Simulation summary

[AM05] hexagonal Pt2SnBi intermetallic (P-6m2), (11-20) facet, slab thickness = 8.5 Å (remark: doubtful: it includes the strain energy of another functional's geometry): E_surf = 0.99 J/m^2
[GGA-PBEsol] orthorhombic CsBeBr3 (cesium beryllium bromide) (Cmc21): hole effective mass mh* harmonically averaged over directions = 1.538 m_e
[GGA-PBEsol] orthorhombic Cr2Pd3Pt3 intermetallic (Fmmm): DOS near EF (about ±0.4 eV) = 1.143 states/eV per atom, spin polarisation of the electronic states near the Fermi level = 56.43 %, Hill-averaged shear modulus GH = 102.7 GPa, polycrystalline Young's modulus (Hill) = 268.3 GPa, max. atomic spin moment ms = 2.647 μB, alloy formation enthalpy from the Pm-3m parent compounds CrPt3 and CrPd3 = -17.34 meV per atom
[HSE06 hybrid DFT] tetragonal Ca5Pd4Ag intermetallic (P4/mmm), (101) facet, slab thickness = 10.3 Å: computed Eg = 0.00 eV